Computed values

1. Ca5P2Sb in Fmmm, P-site Se, 1 out of 8: SCAN+rVV10 (remark: doubtful: it includes the strain energy of another functional's geometry) ΔE_sub -0.99 eV
2. AuO2Sr in C2/m, neutral vacant O site (4-fold site), relative to the pure elements, supercell of 24 atoms: DFT-PBEsol energy of formation 1.96 eV